Computed values

formula  case  method  remark  result
amorphous SiO2 slab bearing 4.1 OH per square nanometer of surface  band of the Si-O stretch of OH bonded to Si (mixed with the motion of the slab's own bonds; one mode per cell) at the reacting site before the step O-H* + SiMe3(OEt) → O-SiMe3* + EtOH, 1.5 nm² cell  r2SCAN+rVV10  one small patch, and a learned potential made the glass; less sure, as it couples to atoms that were held  participation of the named motion in the band 60 %
amorphous InGaZnO4 (cooled at 3 K/ps)  O atom (bonded to 1 In and 2 Ga; 3.58 Å from the defect) at an O vacancy (charge +2; the missing O was bonded to 2 Ga and 2 Zn; nearest metals Ga at 2.1 Å, Zn at 2.2 Å, Zn at 2.3 Å, Ga at 2.3 Å and In at 3.4 Å)  LAK on r2SCAN geometries  such values missed their lab check; a learned potential made the glass  electric quadrupole coupling constant C_Q of the O-17 nucleus 4.85 MHz
baddeleyite-type hafnium(IV) oxide  tantalum-hydrogen pair (Ta_Hf–H_i), charge 0, C1 symmetry, local vibrational mode: the 2nd highest of 3  RPBE at r2SCAN's lattice  -  wave number within the harmonic approximation 1245 1/cm